PBE+D3(BJ) predicts that a two-dimensional (2D) nanosheet of monoclinic ordered WS0.5Se1.5 (C2/m, monoclinic) (1 layer) (remark: doubtful) has an ionization potential of 5.03 eV.